Computed values

We ran PBE+D3(BJ) on Bi3SbSe2STe3 (Cm) and found that its formation energy per atom is -0.26 eV per atom.
We ran GGA-PBEsol on PbSiGe18 (Pm) and found that its formation energy per atom is 0.05 eV per atom.